According to HSE06, Al2Ga2S2TeSe3 [#1] has a calculated band gap of 2.95 eV. According to TM, TlCsO2 [#166] has a calculated band gap of 1.14 eV. At the HSE12s level, ordered Hf1.5Zr0.5Sn [#115] shows a calculated band gap of 0.00 eV. At the HSE06 level, AlIn3As2Sb2 [#25] (uniaxial strain ε = +3% along [010]) shows a calculated band gap of 0.24 eV. At the HSE06+D3(BJ) level, Ga7InSe6S2 [#156] (external pressure of 1.5 GPa) shows a calculated band gap of 1.78 eV. According to r²SCAN, Be2Cd3Se5 [R3m] has a calculated band gap of 1.39 eV. At the HSE06 level, IrAs2 [#14] (in the CoAs2 lattice) shows a calculated band gap of 1.58 eV. As measured, unstrained IrAs2 (P21/c) has an optical gap of 1.0 eV (298 K, approximate). According to HSE06, L12 TiPd3 [Pm-3m] (-1.5% uniaxial strain along [111]) has a calculated band gap of 0.00 eV. According to r²SCAN+D3(BJ)-ATM, MgGeP2 [I-42d] (-1% biaxial strain in the (100) plane) has a calculated band gap of 1.63 eV. As measured, unstrained MgGeP2 (sphalerite, F-43m) has a band gap of 2.0 eV. According to LDA, WVN2 [#25] has a calculated band gap of 0.00 eV. At the r²SCAN level, B1 ZnO shows a calculated band gap of 1.57 eV. Measurements on ZnO (hexagonal) find a band gap of 3.3 eV (4 K, direct). At the r²SCAN level, AlTiC2 [#123] shows a calculated band gap of 0.00 eV. At the GGA-PBEsol level, IrKS2 [#164] (in the KIrSe2 lattice) shows a calculated band gap of 1.03 eV. At the DD-PBE0 level, Au4Se4IBr3 [P1] shows a calculated band gap of 1.03 eV. At the TM level, Au5Cu3 [P4/mmm] shows a calculated band gap of 0.00 eV. At the r²SCAN level, Sn2CdPbSb4 [#82] (under biaxial strain of +0.8% in the (001) plane) shows a calculated band gap of 0.00 eV.